Formula	Space group	Method	Theoretical band gap [eV]
Ti-Zn-Al compound TiZnAl2	P4/mmm	r2SCAN	0.00
TiCuPSe5	P-1	HSE06	0.93
potassium indium oxide K5InO4	Pmmn	r2SCAN	2.30
cesium thallium chloride Cs2TlCl3	R-3c	HSE06	4.52
yttrium silver bismuth selenide Y2Ag3BiSe6	C2/m	HSE06	1.58
Be4B6O12Se	I-43m	HSE06	8.49
potassium zinc fluoride K3ZnF5	I4/mcm	HSE06	6.53
As2OS2	P-1	r2SCAN+rVV10	1.55